Computed values

PBEsol run on MnPt4Co5 (P4/m, #83) (remark: doubtful) finished: N(E) within ~0.2 eV of EF = 1.287 states/eV per atom, maximum local spin moment = 3.022 μ_B